Simulation summary

LAK ΔSCF on r2SCAN geometries predicts that an In atom (neighbours O at 2.10, 2.11, 2.13, 2.15, 2.26 and 2.56 Å; nearest metal In at 3.08 Å) in a-InGaZnO₄ (cooling rate 270 K/ps) (melt-quench model no. 1, without defects) (remark: not checked against measurements; a learned potential made the glass) has a ΔEB(In 3d) with respect to the pristine-film In average of -0.25 eV. ωB97X-D3(BJ) gives gaseous HfCl(NH2)2⁺ (singlet, cation of: diamidochlorohafnium) a Hf partial atomic charge (Hirshfeld) of 1.13 e, a Cl partial atomic charge (Hirshfeld) of -0.10 e and a Hirshfeld charge on each NH2 ligand of -0.02 e. DFT-r2SCAN predicts that antipolar orthorhombic Hf₀.₅Zr₀.₅O₂ (space group Pbca) in which gadolinium and scandium substitute for 3.12% and 3.12% of the cations, respectively, and 1.56% of the oxygen sites are left empty to compensate (zero pressure, one Hf₁₅Zr₁₅GdScO₆₃ SQS) (remark: not checked against measurements) has an energy above the polar orthorhombic phase (Pca2_1) of -11.0 meV per formula unit. DFT-r2SCAN gives an O atom (bonded to 2 In and 2 Zn; 3.64 Å from the defect) at interstitial H (charge +1; as a hydroxyl; nearest metals Zn at 2.4 Å, Zn at 2.5 Å, In at 2.5 Å, Zn at 2.5 Å and Ga at 2.6 Å) in amorphous In-Ga-Zn oxide (In:Ga:Zn = 5:1:6) (remark: such values missed their lab check; a learned potential made the glass) an electric quadrupole coupling constant C_Q of the O-17 nucleus of 2.73 MHz and an electric-field-gradient (EFG) asymmetry η of 0.60. transition-state theory on ωB97M-V//r2SCAN+rVV10 gives the reaction O-[C4H12NSi]* + Ru(EtCp)2 → O-Ru(EtCp)* + [C4H12NSi]EtCp (Ru(EtCp)2 = bis(ethylcyclopentadienyl)ruthenium) at a full inhibitor layer of bis(dimethylamino)dimethylsilane (bound by SiMe2(NMe2)2 + H* → SiC4H12N* + C2H7N; 2.1 per nm²), less one molecule per cell, on amorphous SiO2 with 4.1 OH per nm² (1.45 nm² cell, gas at 10 Pa) (remark: not checked against measurements; a higher saddle may lie on the way; an unconfirmed saddle; one patch of a glass that a learned potential made; the reference layer relaxed to a lower form; the slab has a lower form; with estimated vibrations) a log₁₀ of the net reaction rate per surface site (s⁻¹) at 150 °C, side reactions ignored of -40.8, a log₁₀ of the net reaction rate per surface site (s⁻¹) at 250 °C, side reactions ignored of -33.7 and a log₁₀ of the net reaction rate per surface site (s⁻¹) at 350 °C, side reactions ignored of -28.8. a collision-limit estimate on CCSD(T)//PBE0-D3(BJ) with Lindemann falloff predicts that the gas-phase reaction Al(CH3CH(CH3)O)Cl2 → AlCl2 + CH3CH(CH3)O (remark: not checked against measurements) has a log10 of the upper-bound rate coefficient in s⁻¹ (300 °C, 100 Pa N₂ buffer gas) of -24.6. DFT-r2SCAN gives polar orthorhombic (Pca21) ZrO2 with La on 3.12% of the cation sites, Gd on 3.12% of the cation sites and compensating vacancies on 1.56% of the O sites (stress-free, one quasi-random Zr30LaGdO63 cell, uniform polarization reversal through the tetragonal structure) (remark: the same calculation in r2SCAN+rVV10 missed its lab check; real films switch at far lower fields) a homogeneous-switching coercive field from the path's steepest slope, forward of 7.9 MV/cm and an ideal coercive field from the steepest point of the switching energy profile, backward of 4.1 MV/cm. DD-PBE0 on r2SCAN+rVV10 geometries predicts that perovskite BaTiO3 with 1 Mg for Ba in 8 formula units (stress-free, space group P4mm) (remark: not checked against measurements) has a computed band gap Eg of 3.36 eV.